3R-WS2 in R3m was studied in r2SCAN+D4, where its calculated band gap Eg of an isolated single layer equals 1.95 eV.